| Formula | Functional | Remark | Result |
|---|---|---|---|
| surface decomposition of SiH3Cl* to SiH2Cl* + H* on the Si termination of Mo3Si(110) | optB88-vdW//rev-vdW-DF2 | the same calculation in rev-vdW-DF2 missed its lab check; the top lies below the separated reactants or products | transition-state energy relative to the adsorbed reactant 0.17 eV; apparent activation energy relative to the gas-phase reactant -1.26 eV |
| reaction MoO(Cp)* → Mo(Cp)* + O* on Mo(110) | r2SCAN+rVV10//rev-vdW-DF2 | the same calculation in rev-vdW-DF2 missed its lab check; the barrier may be too low, as DFT didn't follow the whole path | transition-state energy relative to the adsorbed reactant 0.56 eV |
| the reaction SiClF2* → SiF2* + Cl* on Co/Si-terminated CoSi2(110) | r2SCAN+rVV10//rev-vdW-DF2 | the same calculation in rev-vdW-DF2 missed its lab check; the saddle has no imaginary mode on a rigid slab | transition-state energy relative to the adsorbed reactant 0.07 eV |
| the reaction RhO(EtCp)* → Rh(EtCp)* + O* on Rh(211) | optB88-vdW//rev-vdW-DF2 | the same calculation in rev-vdW-DF2 missed its lab check; a bond is so stretched that an adsorbate may be little more than its pieces; the barrier may be far too high, as the path may not begin at the reactant's lowest pose | transition-state energy relative to the adsorbed reactant 0.50 eV |
| bond scission in MoF3* yielding MoF2* + F* on hexagonal MoSi2(10-11) terminated by Si atoms | r2SCAN+rVV10//rev-vdW-DF2 | the same calculation in rev-vdW-DF2 missed its lab check; the surface itself rearranges; a bond is so stretched that an adsorbate may be little more than its pieces; the saddle has no imaginary mode on a rigid slab; the barrier may be too low, as DFT didn't follow the whole path; the barrier may be far too high, as the path may not begin at the reactant's lowest pose; the path may not begin at the reactant's pose | transition-state energy relative to the adsorbed reactant 0.91 eV |
| reaction C2* → 2 C* on Si/Ti-terminated C54-TiSi2(131) (axes a < b < c) | rev-vdW-DF2 | this method missed its lab check; the saddle has no imaginary mode on a rigid slab; the surface itself rearranges; a much lower path may exist | transition-state energy relative to the adsorbed reactant 1.68 eV |
| surface reaction CH2CHCH2O_ads → CH2CHCHO_ads + H_ads on single-crystal Ru(0001) | rev-vdW-DF2 | this method missed its lab check | transition-state energy relative to the adsorbed reactant 0.47 eV |
| SiHCH2CHCH2* → SiCH2CHCH2* + H* on Ni/Si-terminated NiSi(111) | optB88-vdW//rev-vdW-DF2 | the same calculation in rev-vdW-DF2 missed its lab check; the surface itself rearranges; the saddle is mainly another motion than the bond's breaking | transition-state energy relative to the adsorbed reactant 0.81 eV |
| reaction Al(EtCp)(CH3)* → Al(CH3)* + (EtCp)* on Al/Ni-terminated NiAl(110) | r2SCAN+rVV10//rev-vdW-DF2 | the same calculation in rev-vdW-DF2 missed its lab check | transition-state energy relative to the adsorbed reactant 0.28 eV |
| the reaction CH2NH* → CH2* + NH* on Al/Sc-terminated Al3Sc(111) | optB88-vdW//rev-vdW-DF2 | the same calculation in rev-vdW-DF2 missed its lab check | transition-state energy relative to the adsorbed reactant 0.98 eV; apparent activation energy relative to the gas-phase reactant -1.14 eV |
| surface decomposition of SiHF3* to SiHF2* + F* on the Si termination of NiSi2(111) | rev-vdW-DF2 | this method missed its lab check | transition-state energy relative to the adsorbed reactant 1.07 eV; apparent activation energy relative to the gas-phase reactant 0.87 eV |
| the reaction SiI2N(CH3)2* → SiIN(CH3)2* + I* on Si-terminated TiSi(210) (axes b < c < a) | optB88-vdW//rev-vdW-DF2 | the same calculation in rev-vdW-DF2 missed its lab check | transition-state energy relative to the adsorbed reactant 0.06 eV |